DFT results

We ran r2SCAN+rVV10 on rescaled rev-vdW-DF2 geometries on F in place of one Si atom 3.5 Å below the Ni-terminated δ-Ni2Si(100) surface (axes b < a < c) (remark: the same calculation in rev-vdW-DF2 missed its lab check on pure metals; the clean slab may be magnetic) and found that its incorporation energy of F in place of Si (F supplied by gaseous HF minus ½ H2, displaced atom going to crystalline Si) is 4.05 eV.
When Si in place of one Co atom 1.9 Å below the Co/Si-terminated CoSi2(110) surface is calculated with RPBE on rescaled rev-vdW-DF2 geometries (remark: the same calculation in rev-vdW-DF2 missed its lab check on pure metals; metastable, as a structure with a displaced host atom lies lower), the Si-for-Co substitutional energy E_subst (reference states: pure solid Si, pure ferromagnetic solid Co) is 1.74 eV and the seg. energy (ref. like site at depth 3.8 Å, negative favors this site) is -0.12 eV.